First-principles data

calcium palladium arsenide (Ca2Pd3As) (R-3m) by HSE => computed band gap 0.00 eV